At the PBEsol level, CaAg2Ga2 (P4/nmm) shows a lattice constant a of 4.282 Å, a lattice constant c of 10.94 Å, a density of 6.546 g/cm³, a mean distance to the nearest neighbour of 2.697 Å and a shortest distance between two atoms of 2.503 Å.

At the PBEsol level, rhombohedral CdZn2S3 (11-20) (R3m) (5.8 Å thick layer) shows a calculated band gap of 2.3 eV.

According to r2SCAN+SOC, monoclinic YSn (P21/m) has a density of states within about 0.4 eV of the Fermi level of 0.515 states/eV per atom.

According to r²SCAN, orthorhombic Co2Si (110) (Pnma) (5.8 Å thick layer) has a surface energy of 2.3 J/m².

At the MS-PBEl level, trigonal ZrCo2P2 (11-20) (P-3m1) (7.3 Å thick layer) (remark: doubtful: it includes the strain energy of another functional's geometry) shows a surface energy of 1.9 J/m².

According to MS1, substitutional magnesium on the titanium site (next to 1 C) in monoclinic Ti3GaC (C2/m) (1 out of 18) (remark: doubtful: it includes the strain energy of another functional's geometry) has a substitution energy of 1.2 eV.

At the PBEsol level, rhombohedral CoPtNiAl (R3m) shows an elastic constant C12 of 142.0 GPa, an elastic constant C13 of 123.0 GPa, an elastic constant C33 of 365.9 GPa, an elastic constant C44 of 79.56 GPa, a largest spin moment on one atom of 1.231 μB and a Poisson's ratio (Hill average) of 0.311.

At the LDA level, trigonal GeBiTe3 (P-31m) (remark: doubtful: the gap is so narrow that the bands may be inverted) shows a hole mass (harmonic mean over directions) of 0.201 m_e.

According to r²SCAN, substitutional aluminum on the indium site in orthorhombic Sr5InGe2 (Fmmm) (1 out of 4) has a substitution energy of 1.0 eV.

At the SOGGA level, tetragonal LaCo2P2 (100) (P4/nmm) (6.0 Å thick layer) shows a density of states within about 0.2 eV of the Fermi level of 0.836 states/eV per atom, a spin polarisation near the Fermi level of -8.88 % and a largest spin moment on one atom of 0.936 μB.

According to HSE06, substitutional nitrogen on the carbon site (next to 6 Nb) in trigonal TaNb2MoC2 (P3m1) (1 out of 8) has a substitution energy of -0.8 eV.

According to SCAN+rVV10, AcAt3 (P63/m) has a hole mass (harmonic mean over directions) of 0.560 m_e.

At the r²SCAN level, orthorhombic Ti3FeN (110) (Cmcm) (11.4 Å thick layer) shows a calculated band gap of 0.0 eV.

According to HSE06, trigonal RbMgCrBr6 (11-20) (P312) (10.0 Å thick layer) has a magnetic moment of 0.3 μB per atom.

According to r2SCAN+D3(BJ), a 2D sheet of monoclinic Hf2ZrS4Se2 (C2) (1L nanosheet) has an electron affinity of 5.1 eV.

At the HSE06 level, a thin film exposing the (100) face of WMo (≈8 Å thick, Mo → Ru substitution at the outermost Mo sites) shows a work function of 4.1 eV.

At the HSEsol level, hexagonal ZnMoN2 (11-20) (P63mc) (4.3 Å thick layer) shows an ionization energy of 5.2 eV.

At the MACE-MPA-0 (machine-learned potential) level, a neutral Au-on-Al antisite (5-fold site) in La2Pd4AuAl3 (P-4m2) (40-atom cell, from the pure elements) shows a formation energy of 0.4 eV.

According to PBEsol+DMFT, V2W2CN3 (Fmm2) has a largest lasting moment of a d shell in the paramagnet of 0.103 μB and a largest instantaneous moment of a d shell of 1.689 μB.

At the SevenNet-0 (machine-learned potential) level, tetragonal Mn2FeAl3 (P4/mmm) (remark: without LO-TO splitting) shows a highest zone-center phonon of 297 cm⁻¹.

According to r²SCAN, monoclinic Tl2Se3 (C2/c) has a formation energy of -0.3 eV per atom.

According to r²SCAN, the neutral indium vacancy (site 1 of 3) in triclinic In3AlAs2Sb2 (P1) (32-site supercell) (remark: doubtful) has a net spin moment of the cell of 0.483 μB and a largest spin moment on one atom of 0.103 μB.

At the PBEsol level, tetragonal Co4Ga3Ge (110) (P4/mmm) (4.0 Å thick layer) shows a surface energy of 1.7 J/m².

According to PBEsol, tetragonal CrBr2 (001) (P42/mnm) (7.5 Å thick layer) has a surface energy of 0.4 J/m².